Calculated properties

At the GW (G₀W₀@r2SCAN) level, HfPb2GeO8 (Cmm2) (on the lattice of HfSn2GeO8) shows a computed energy band gap of 2.13 eV.

At the HISS+SOC level, Sc3SeTe2 (Immm) shows a computed energy band gap of 0.00 eV.